First-principles data

r²SCAN predicts that the (110) surface of La6Mg23C [Fm-3m] (ending in half a plane of Mg over 2 La) has a work function Φ of 3.30 eV.